β-Al₀.₂₅Ga₁.₇₅O₃/β-Al₀.₇₅In₀.₅Ga₀.₇₅O₃ heterojunction, (−201) orientation, at the in-plane lattice constant of β-Ga₂O₃ by a dielectric-dependent hybrid + SOC → electron barrier from the first layer into the second 0.0440 eV, computed first layer's gap 5.25 eV, computed second layer's gap 4.97 eV
Si/Si₀.₄₃₇₅Ge₀.₅₆₂₅ heterojunction, (001) orientation, at the in-plane lattice constant of Si₀.₆₈₇₅Ge₀.₃₁₂₅ by HSE06 + SOC → electron barrier from the first layer into the second 0.394 eV, hole barrier from the first layer into the second -0.427 eV, computed first layer's gap 0.918 eV, computed second layer's gap 0.885 eV
MgS/ZnSe on GaAs(001) by HSE06 + SOC → electron barrier from the first layer into the second -0.578 eV, hole barrier from the first layer into the second -1.64 eV, computed first layer's gap 4.53 eV, computed second layer's gap 2.32 eV
InAs0.875Sb0.125/Zn0.6875Mg0.3125Te on InAs(110) by HSE06 + SOC (remark: this method failed a lab check: barrier for electrons) → electron barrier from the first layer into the second 1.61 eV
InAs₀.₇₅P₀.₀₆₂₅Sb₀.₁₈₇₅/ZnTe heterojunction, (110) orientation, at the in-plane lattice constant of ZnTe by HSE06 + SOC (remark: this method failed a lab check: barrier for electrons) → electron barrier from the first layer into the second 1.46 eV
Cd₀.₂₅Mg₀.₇₅S₀.₈₇₅Se₀.₁₂₅/ZnS₀.₅₆₂₅Se₀.₄₃₇₅ heterojunction, (001) orientation, at the in-plane lattice constant of GaAs by HSE06 + SOC → electron barrier from the first layer into the second 0.0168 eV, hole barrier from the first layer into the second -0.901 eV, computed first layer's gap 3.50 eV, computed second layer's gap 2.62 eV
GaAs/In₀.₀₆₂₅Ga₀.₉₃₇₅As heterojunction, (001) orientation, at the in-plane lattice constant of GaAs by HSE06 + SOC → electron barrier from the first layer into the second -0.0796 eV, hole barrier from the first layer into the second -0.0332 eV, computed first layer's gap 1.30 eV, computed second layer's gap 1.19 eV
Si₀.₅₆₂₅Ge₀.₄₃₇₅/Si₀.₉₀₆₂₅Sn₀.₀₉₃₇₅ heterojunction, (110) orientation, at the in-plane lattice constant of Si by HSE06 + SOC → electron barrier from the first layer into the second -0.241 eV, hole barrier from the first layer into the second 0.0399 eV, computed first layer's gap 0.752 eV, computed second layer's gap 0.550 eV
Al0.6875Ga0.3125N/Al0.875Ga0.125N on Al0.6875Ga0.3125N(0001) by HSE06 + SOC → electron barrier from the first layer into the second 0.308 eV, computed first layer's gap 4.75 eV, computed second layer's gap 5.16 eV
KTa0.25Nb0.75O3/Ba0.5Ca0.5Zr0.25Hf0.75O3 on SrZr0.75Sn0.25O3(001) by a dielectric-dependent hybrid + SOC (remark: this method failed a lab check: barrier for electrons) → electron barrier from the first layer into the second 2.48 eV
Al0.9375Ga0.0625As/Ge0.875Sn0.125 on Ge(110) by HSE06 + SOC (remark: this method failed a lab check: barrier for electrons) → electron barrier from the first layer into the second -0.226 eV
Al₀.₃₁₂₅Ga₀.₆₈₇₅As/Al₀.₁₈₇₅Ga₀.₈₁₂₅As heterojunction, (001) orientation, at the in-plane lattice constant of GaP₀.₅₆₂₅Sb₀.₄₃₇₅ by HSE06 + SOC → electron barrier from the first layer into the second -0.106 eV, hole barrier from the first layer into the second -0.0742 eV, computed first layer's gap 1.53 eV, computed second layer's gap 1.35 eV
In₀.₀₆₂₅Al₀.₉₃₇₅N/In₀.₀₆₂₅Al₀.₂₅Ga₀.₆₈₇₅N heterojunction, (0001) orientation, at the in-plane lattice constant of GaN by HSE06 + SOC → electron barrier from the first layer into the second -0.875 eV, computed first layer's gap 4.72 eV, computed second layer's gap 3.47 eV
AlAs0.625Sb0.375/In0.625Ga0.375As0.25P0.75 on InP(001) by HSE06 + SOC → electron barrier from the first layer into the second -0.549 eV, hole barrier from the first layer into the second 0.166 eV, computed first layer's gap 1.52 eV, computed second layer's gap 1.14 eV
InAs₀.₄₃₇₅Sb₀.₅₆₂₅/AlSb heterojunction, (001) orientation, at the in-plane lattice constant of In₀.₂₅Al₀.₇₅Sb by HSE06 + SOC (remark: a layer has next to no gap) → electron barrier from the first layer into the second 1.10 eV, hole barrier from the first layer into the second 0.246 eV, computed first layer's gap 0.0210 eV, computed second layer's gap 1.37 eV
Cd₀.₄₃₇₅Mg₀.₅₆₂₅S₀.₄₃₇₅Se₀.₅₆₂₅/Hg₀.₆₂₅Mg₀.₃₇₅S₀.₉₃₇₅Te₀.₀₆₂₅ heterojunction, (001) orientation, at the in-plane lattice constant of InP by HSE06 + SOC → electron barrier from the first layer into the second -0.977 eV, hole barrier from the first layer into the second -0.362 eV, computed first layer's gap 2.73 eV, computed second layer's gap 1.40 eV
GaAs/In₀.₉₃₇₅Ga₀.₀₆₂₅P heterojunction, (001) orientation, at the in-plane lattice constant of GaAs by HSE06 + SOC → electron barrier from the first layer into the second -0.151 eV, hole barrier from the first layer into the second 0.301 eV, computed first layer's gap 1.30 eV, computed second layer's gap 1.45 eV
CdSe/Zn₀.₆₂₅Mg₀.₃₇₅Se₀.₁₈₇₅Te₀.₈₁₂₅ heterojunction, (110) orientation, at the in-plane lattice constant of CdSe by HSE06 + SOC → electron barrier from the first layer into the second 1.19 eV, hole barrier from the first layer into the second -0.429 eV, computed first layer's gap 1.39 eV, computed second layer's gap 2.15 eV
CdTe/Zn₀.₄₃₇₅Mg₀.₅₆₂₅Te heterojunction, (001) orientation, at the in-plane lattice constant of CdTe by HSE06 + SOC → electron barrier from the first layer into the second 0.699 eV, hole barrier from the first layer into the second 0.255 eV, computed first layer's gap 1.27 eV, computed second layer's gap 2.22 eV
In0.3125Ga0.6875As/Al0.875Ga0.125As on GaAs(001) by HSE06 + SOC → electron barrier from the first layer into the second 0.466 eV, hole barrier from the first layer into the second 0.620 eV, computed first layer's gap 0.878 eV, computed second layer's gap 1.96 eV
KTa0.75Nb0.25O3/KTaO3 on GdScO3(001) by a dielectric-dependent hybrid + SOC (remark: this method failed a lab check: barrier for electrons) → electron barrier from the first layer into the second 0.259 eV
β-Al₀.₂₅Ga₁.₇₅O₃/β-AlIn₀.₅Ga₀.₅O₃ heterojunction, (001) orientation, at the in-plane lattice constant of β-AlIn₀.₅Ga₀.₅O₃ by a dielectric-dependent hybrid + SOC → electron barrier from the first layer into the second 0.0330 eV, computed first layer's gap 5.05 eV, computed second layer's gap 5.13 eV
Al₀.₅Ga₀.₅As/Al₀.₉₃₇₅Ga₀.₀₆₂₅As₀.₇₅P₀.₂₅ heterojunction, (001) orientation, at the in-plane lattice constant of Al₀.₅Ga₀.₅As by HSE06 + SOC → electron barrier from the first layer into the second -0.360 eV, hole barrier from the first layer into the second 0.330 eV, computed first layer's gap 1.96 eV, computed second layer's gap 1.93 eV
In₀.₅₆₂₅Ga₀.₄₃₇₅As₀.₁₂₅P₀.₈₇₅/In₀.₁₂₅Al₀.₆₈₇₅Ga₀.₁₈₇₅As₀.₈₇₅P₀.₁₂₅ heterojunction, (001) orientation, at the in-plane lattice constant of GaAs by HSE06 + SOC → electron barrier from the first layer into the second 0.206 eV, hole barrier from the first layer into the second 0.0431 eV, computed first layer's gap 1.67 eV, computed second layer's gap 1.92 eV